Simulation summary

SrCa$_3$Mg$_8$ [P3m1]
functional: PBE+D3(BJ)
remark: doubtful: it includes the strain energy of another functional's geometry
energy of mixing from CaMg2 and SrMg2 in the P63/mmc structure: 2.663 meV/atom